Computed values

the zirconium platinum indium antimonide Zr₂Pt₂InSb in I-42d was studied in HSE, where its calculated band gap equals 1.27 eV.
CaY6Te8 in Fm-3m was studied in HSE, where its calculated band gap equals 0.00 eV.
Within r²SCAN+rVV10, the bismuth cadmium sulfide Bi₄CdS₇ in Cm is found to have a calculated band gap of 1.40 eV.
Within HSE, intermetallic Ba₂In₂SnBi₄ in C2/m is found to have a calculated band gap of 0.00 eV.